DFT results

With HSE06, we obtain for a Si vacancy close to the SiO<sub>2</sub>/strained Si<sub>0.75</sub>Ge<sub>0.25</sub>(001) interface (in-plane lattice constant of Si) (2.2 angstroms inside the Si<sub>0.75</sub>Ge<sub>0.25</sub> from interface 1, at a site with 1 Ge and 3 Si bonds) (remark: one site in one model; includes a wider rearrangement of the stack; the carrier is trapped on other atoms nearby; its rebonding leaves an atom further out short of a bond; not converged with the cell's size; this method missed its lab check) a vertical transition level relative to the valence band maximum of Si<sub>0.75</sub>Ge<sub>0.25</sub>, q = 0 → -1 of 0.95 eV, an ionic relaxation energy in charge state -1 after a vertical transition from charge state 0 of 0.16 eV, a vertical transition level relative to the valence band maximum of Si<sub>0.75</sub>Ge<sub>0.25</sub>, q = -1 → 0 of 0.60 eV, an ionic relaxation energy in charge state 0 after a vertical transition from charge state -1 of 0.19 eV and a mass-weighted displacement ΔQ between charge states 0 and -1 of 2.7 amu^½ Å.
With optB88-vdW//rev-vdW-DF2, we obtain for surface-bound PF<sub>3</sub> on aluminum-terminated NiAl(100) (remark: the same calculation in rev-vdW-DF2 missed its lab check) an adsorbate binding energy (negative = attractive) of -2.42 eV and an energy of formation from HF(g), PH<sub>3</sub>(g) and H<sub>2</sub>(g) of -3.96 eV.
Calculations on SiF<sub>4</sub> on the (111) surface of platinum with rev-vdW-DF2 (remark: this method missed its lab check on binding energies) yield a G<sub>ads</sub> (harmonic), 10 Pa, 200 °C of 0.86 eV, a G<sub>ads</sub> (harmonic), 10 Pa, 300 °C of 1.06 eV and a G<sub>ads</sub> (harmonic), 10 Pa, 400 °C of 1.27 eV.
With RPBE on r2SCAN+rVV10 geometries, we obtain for (001)-oriented polar orthorhombic ZrO<sub>2</sub> (space group Pca2_1) between short-circuited titanium-terminated TiN(111) electrodes (8 cation planes thick, rock-salt TiN strained to fit the film, abrupt single-domain model, polarization counted from cubic fluorite, with 1/2 H added for each outermost cation at its top interface, at the bottom electrode) (remark: the same calculation in r2SCAN+rVV10 missed its lab check; a band edge is near the Fermi level in r2SCAN+rVV10, so carriers may spill into the film; electrons in the film probably pin an interface's barrier; includes any change in the interface's bonding) a change in electron barrier height on polarisation reversal (pointing away from the electrode minus towards it) of 0.57 eV.
Calculations on SiH<sub>2</sub>I<sub>2</sub>* → SiH<sub>2</sub>I* + I* over Ni-terminated δ-phase Ni<sub>2</sub>Si(100) (setting b < a < c) carrying 22.9 Ni atoms nm⁻² (A = 1.05 nm²) with r2SCAN+rVV10//rev-vdW-DF2 (remark: the same calculation in rev-vdW-DF2 missed its lab check on clean surfaces' barriers; may include the slab's own magnetism; the saddle is mainly another motion than the bond's breaking; it binds differently on the clean surface; further bonds break past the saddle) yield a transition-state destabilization relative to the clean surface, both energies referenced to the gas (positive = less stable) of 0.98 eV.
Calculations on a gallium–vacancy defect pair (Ga<sub>As</sub>–V<sub>As</sub>) in cubic gallium monoarsenide (charge 0, spin 1/2, about C1 symmetry, nucleus: As with 4 Ga at 2.45 to 2.47 Å, 4.21 Å from the atom with the most spin) with DD-PBE0 on HSE06 geometries (remark: the sign means little, as η is near 1) yield a ⁷⁵As nuclear quadrupole coupling constant of 14.7 MHz.
Calculations on arsenic substituting for aluminum (As<sub>Al</sub>) in AlInP<sub>2</sub> (P-4m2) with HSE06 yield a d<sub>min</sub>(As–P), q = +2 of 2.36 Å, a Δr(As) from the lattice site, q = +2 of 0.00 Å, a d<sub>min</sub>(As–P), q = 0 of 2.51 Å, a Δr(As) from the lattice site, q = 0 of 0.04 Å, a d<sub>min</sub>(As–P), q = -1 of 2.51 Å and a Δr(As) from the lattice site, q = -1 of 0.01 Å.
With LAK on r2SCAN geometries, we obtain for bulk Ge (Fd-3m) containing Cd_Ge defects at a site fraction of 1.56% (6.8×10²⁰ cm⁻³) (periodic charge-neutral doping, pristine r2SCAN lattice constants, SOC not included, using the L-valley conduction band edge) (remark: not checked against measurements; the band is ill-defined at some k-points; the mass is rough, as the band is strongly mixed) a doped-to-undoped band velocity ratio at the Fermi surface, corrected for supercell band folding of 0.92.
With RPBE//rev-vdW-DF2, we obtain for CoCl adsorbed on Al/Co-terminated CoAl(110) precovered with 5.5 C2H5 per nm² (0.91 nm² cell) (remark: the same calculation in rev-vdW-DF2 missed its lab check on clean surfaces; the program warned about an electronic state; the search may have missed a lower arrangement of the layer) a formation energy, ΔE<sub>form</sub>, using solid Co, HCl gas and H<sub>2</sub> gas as references of 0.31 eV and a coverage-induced change in adsorption energy from the clean surface (positive if weaker) of 0.91 eV.
Calculations on one Zr atom on free-standing monolayer 1H-MoSe2 with one Mo vacancy (at its deepest site) with r2SCAN+rVV10 yield a normal distance to the central plane of the 2D layer of 0.00 Å, a q<sub>Bader</sub>(Zr) of 1.81 e, a m<sub>Hirshfeld</sub>(Zr) of 0.20 μB, a N↑ − N↓ of 2 μB, a nearest-neighbor Zr–Se distance of 2.63 Å and a nearest-neighbor Zr–Mo distance of 3.32 Å.
With r2SCAN, we obtain for an O atom (bonded to 1 In and 2 Ga; to 3 Ga without the defect; 2.86 Å from the defect) at an O vacancy (charge +2; the missing O was bonded to 1 In and 2 Ga; nearest metals In at 1.8 Å, Ga at 2.2 Å, Ga at 2.5 Å, In at 3.2 Å and Ga at 3.5 Å) in amorphous phase of In-Ga-Zn-O with 1:4:1 cation stoichiometry (remark: not checked against measurements; a learned potential made the glass; includes a lasting rearrangement of the glass; without the cell's charged background, about 0.2 eV higher per unit of positive charge; with the core hole its sign may differ) an O 1s binding energy shift in the initial-state approximation, relative to the O mean in the pristine film of -0.06 eV and a defect-induced initial-state shift in the O 1s binding energy of the same atom of 0.45 eV.
Calculations on a lanthanum–silicon defect pair (La<sub>Hf</sub>–Si<sub>Hf</sub>) in ferroelectric orthorhombic hafnium(IV) oxide (most stable configuration of each charge state) with HSE06 (remark: not checked against measurements) yield a ΔE<sub>f</sub> (q = -1, E<sub>F</sub> = E<sub>VBM</sub>) at a hydrostatic volume change ΔV/V<sub>0</sub> = -1.5% of 322 meV, a ΔE<sub>f</sub> (q = -1, E<sub>F</sub> = E<sub>VBM</sub>) at a hydrostatic volume change ΔV/V<sub>0</sub> = +1.5% of -335 meV, a ΔE<sub>form</sub> (-2% biaxial strain, (001) plane, q = -1, E<sub>F</sub> at VBM) of 492 meV, a ΔE<sub>form</sub> (+2% biaxial strain, (001) plane, q = -1, E<sub>F</sub> at VBM) of -804 meV, a ΔE<sub>f</sub> (q = -1, E<sub>F</sub> = E<sub>VBM</sub>) at -1% strain under uniaxial stress along [100] of 108 meV and a ΔE<sub>f</sub> (q = -1, E<sub>F</sub> = E<sub>VBM</sub>) at +1% strain under uniaxial stress along [100] of -142 meV.
With r2SCAN, we obtain for vanadium substituting for hafnium in hafnium(III) nitride (HfN) (Fm-3m) (remark: not checked against measurements) a V impurity formation energy, referenced to bulk V and bulk Hf of 1.02 eV.
Calculations on wurtzite ZnO alloyed with Co at 16.7% of the cation sites (zero stress, single Zn<sub>40</sub>Co<sub>8</sub>O<sub>48</sub> SQS, monodomain state) with HSE06 (remark: the same calculation in r2SCAN+rVV10 missed its lab check; an electronic state is unsure) yield a piezoelectric charge coefficient (d33) of 9.7 pm/V, a piezoelectric charge coefficient (d31) of -4.7 pm/V, a piezoelectric charge coefficient (d15) of -9.9 pm/V and a clamped-film piezoelectric coefficient d33,f along c of 5.15 pm/V.
Calculations on the band of the Si-O stretch of O bonded to Hf and Si (the higher in wavenumber of 2 such; one mode per cell) at the reacting site after the step (O)2Hf(NEtMe)2* + H2O → (O)2Hf(NEtMe)(OH)* + HNEtMe (earlier: Hf(NEtMe)4 binds at O-H and loses NEtMe as HNEtMe, then the grafted group loses NEtMe as HNEtMe to another O-H) on a-SiO<sub>2</sub> terminated by OH at an areal density of 4.1 nm⁻² (simulation cell of 1.5 nm²) with PBEsol (remark: not checked against measurements; one small patch, and a learned potential made the glass; the product may have lower forms; rough, from few k-points) yield a total in-plane IR intensity per cell (both components added) of 120 km/mol.
Calculations on a Cl atom (in Cl3Ti; bonded to Ti, and to Ge of the surface) of the adsorbed product of the step TiCl4 → TiCl3* + Cl* on Ge(100)-p(2×2) (clean, buckled dimers) (0.78 nm⁻² coverage) with HSE06 ΔSCF on r2SCAN+rVV10 geometries (remark: its lab check passed, but had no case like this; the product may have lower forms) yield a Cl 2p3/2 core-level binding energy (CLBE, from the surface's pre-adsorption vacuum level, aligned to one measured peak) of 203.99 eV.
Calculations on B on Mg's site next to Li on Mg's site in MgO (Fm-3m) (charge -1, spin 1/2, about Cs symmetry, nucleus: O with 6 Mg at 2.04 to 2.12 Å, 4.16 Å from the atom with the most spin, mean of 2 alike) with HSE06 yield a p-projected spin magnetization within the atom's PAW sphere of 0.001 electrons.
Calculations on FeAl (Pm-3m) (in shear on (112) along [-1-11], other stresses relaxed) with r2SCAN (remark: a lower, probably false magnetic state was set aside; run without spin, though a magnetic state lies lower at the highest stress; past the first instability in r2SCAN) yield a strain energy at 26.2% shear strain of 177.0 meV atom⁻¹, a strain energy at 27.1% shear strain of 186.5 meV atom⁻¹ and a strain energy at 28% shear strain of 195.8 meV atom⁻¹.
With BEEF-vdW on rev-vdW-DF2 geometries, we obtain for an ordered monolayer of the amine C18H39N (R-NH2 → RNH2*, R = octadecyl) on bare rutile SnO2(110) (3.11 molecules per nm², 2 per cell) (remark: this kind of calculation missed its lab check; sensitive to the slab's thickness; such changes were mostly too negative) a surface-dipole contribution to the work function change on coating (vacuum-level step, no band bending) of -2.41 eV.
Calculations on Cd-site-doped CdTe (F-43m) with 9.0×10²⁰ Li atoms per cm³ (6.25% of that sublattice) (periodic impurity array (q = 0), undoped r2SCAN+rVV10 latt. params., w/o SOC) with HSE06 on r2SCAN geometries (remark: this method missed its lab check) yield a calculated band gap change of the undoped host at the same hole concentration in a jellium background of 0.003 eV, a shift of the absorption edge to higher energy in the dopant-free host with the same number of holes in jellium of 0.398 eV, a hole optical effective mass (undoped host, same hole concentration, jellium background) of 0.616 m₀ and an unscreened plasma energy of the undoped host at the same hole concentration with a jellium background of 1.42 eV.
With harmonic transition-state theory on rev-vdW-DF2, we obtain for the reaction CH2C(C)CH* → CH2CC* + CH* on Al/Ru-terminated RuAl(110) (remark: this method missed its lab check on barriers) a decadic logarithm of the forward rate coefficient in s⁻¹ at 200 °C of 9.0, a decadic logarithm of the forward rate coefficient in s⁻¹ at 300 °C of 9.8, a decadic logarithm of the forward rate coefficient in s⁻¹ at 400 °C of 10.3 and a log10 of the backward rate constant in site⁻¹ s⁻¹ at 300 °C and unit coverages of 3.8.
Calculations on the reaction Ir(MeCp)(chd)* → Ir(chd)* + (MeCp)* on Ir(100) (chd: 1,3-cyclohexadiene) with harmonic transition-state theory on rev-vdW-DF2 (remark: this method missed its lab check on barriers) yield a log10 of the backward rate constant in site⁻¹ s⁻¹ at 300 °C and unit coverages of -3.8 and a log10 of the reactive sticking coefficient at 300 °C of 0.0.
With HSE06, we obtain for interstitial H near the Si<sub>3</sub>N<sub>4</sub>/Si(111) interface (bonded to 1 Si (charge +1) or 1 Si (charge -1), 2.4 Å into Si from interface 2) (remark: one site in one model; a metastable level; this method missed its lab check; includes rebonding) a vertical transition level relative to the Si valence band maximum, q = -1 → 0 of 0.37 eV, an ionic relaxation energy in charge state 0 after a vertical transition from charge state -1 of 0.64 eV and a mass-weighted displacement ΔQ between charge states 0 and -1 of 5.5 amu^½ Å.
With PBEsol, we obtain for substitutional Ti on the Si sublattice at the Σ5 (310)/[001] STGB in fluorite CoSi<sub>2</sub> (one impurity atom per 0.89 nm²) (remark: not checked against measurements; the fracture surfaces are metastable) a change in ideal work of separation per segregant atom, Rice-Wang thermodynamic model, segregant remaining at its as-fractured site (negative if embrittling) of 0.50 eV.
With ωB97M-V/SMD//B3LYP-D4, we obtain for the aqueous cleavage of the Sn-O bond of Sn(CH3)(OH)2-OSn(OH)2CH3 (a cluster model of a tin-oxo resist) by HF with H3O⁺ (3 additional explicit water molecules, 1 M preassociated etchant, incoming ligand binds to the metal first) (remark: this method missed its lab check; the vibrations don't confirm a saddle; includes the metal's uptake of water; the metal may hold too few waters; forms with a further bridge, which can be much lower, were left out) a ΔE<sub>elec</sub> of TS1 (Sn–F formation, H transfer) vs. separated reactants of -123.8 kJ mol⁻¹.
Calculations on a Tc-on-Ga substitution in InGaZnO₄ (P2/m, #10) (Ga/Zn order: rows, defect charge: +1, electron spin S: 3/2, approx. point group: Cs) with PBEsol on HSE06 geometries yield a total gallium spin population of 0.06 electrons, a total indium spin population of 0.03 electrons, a total oxygen spin population of 0.75 electrons, a total technetium spin population of 2.12 electrons and a total zinc spin population of 0.04 electrons.
With harmonic transition-state theory on r2SCAN+rVV10//rev-vdW-DF2, we obtain for SiH<sub>3</sub>Cl* → SiH<sub>2</sub>Cl* + H* on Si-terminated NbSi<sub>2</sub>(10-12) with 13.7 Si/nm² preadsorbed (A = 1.53 nm²) (remark: the same calculation in rev-vdW-DF2 missed its lab check on clean surfaces' barriers; the surface itself rearranges; the layer has a lower arrangement that the search missed) a log10 of the backward rate constant in site⁻¹ s⁻¹ at 300 °C and unit coverages of -0.9.
Calculations on interstitial H near the interface of HfSiO4 on Si(001) (0.1 Å into the amorphous HfSiO4 from interface 2, the lower (001) face of Si against HfSiO4, bonded to 2 Si at charge +1, bonded to 1 Si at charge -1) with TASK (remark: one site in one model; the same calculation in HSE06 missed its lab check) yield an effective electron correlation energy, U_eff, of the defect in charge state 0 of -0.10 eV.
With r2SCAN, we obtain for carbon substituting for aluminum (C<sub>Al</sub>) in wurtzite aluminium nitride (P6<sub>3</sub>mc) (net spin moment: 0 μB for charge -1, 1 μB for charge -2, metastable defect configuration for charge -1) (remark: it has rearranged away from the named sites; one charge is never the lowest (negative U); one vibration describes it poorly; from an extrapolated curve; such values missed their lab check) a mean number of phonons emitted (Huang–Rhys factor) on relaxing in charge state -2 from the charge -1 geometry of 55.
Calculations on Ti on W's site in free-standing monolayer WSe2 (2H) under 2% biaxial tension with HSE06 (remark: such sites, shapes and spins missed their lab check) yield a Q<sub>B</sub>(Ti) at q = -1 of 1.61 e, a net spin polarization N_↑ − N_↓ in the -2 charge state of 0.0 μB, a shortest Ti–Se bond length, charge state -2 of 2.54 Å and a Q<sub>B</sub>(Ti) at q = -2 of 1.60 e.
Calculations on the reaction Al(CH3)2Cl* → Al(CH3)2* + Cl* on Al-terminated γ-TiAl(110) precovered with 3.7 CH3CH(CH3)O per nm² (1.37 nm² cell) with harmonic transition-state theory on optB88-vdW//rev-vdW-DF2 (remark: the same calculation in rev-vdW-DF2 missed its lab check on clean surfaces' barriers; the layer rearranges into a higher form than its reference, and a lower one may exist; the search may have missed a lower arrangement of the layer; any barrier to entering the layer is left out; no saddle, as the path falls straight to the products; may be too fast, as any rise to the separated fragments isn't counted) yield a base-10 logarithm of the reaction probability per incident gas molecule at 300 °C, if not blocked by the layer of -4.2.
Calculations on a C dangling bond on a hollow-site C adatom back-bonded to three Si, near the interface of SiO<sub>2</sub> with the polar (0001) and (000-1) faces of 4H-SiC (model 3) (0.5 Å into the amorphous SiO2 from interface 1, the Si face, (0001), of 4H-SiC against SiO2, total charge 0, reaction: C• + H2 → C-H + H) with RPBE + transition-state theory with a kT/h prefactor (remark: one path at one site in one model; the products have a lower arrangement; no saddle lies above both ends; the same calculation in HSE06 missed its lab check) yield a log10(k<sub>rev</sub>/s⁻¹) with zero-point energy correction at 125 °C of 10.4 and a log10(k<sub>rev</sub>/s⁻¹) with zero-point energy correction at 400 °C of 11.6.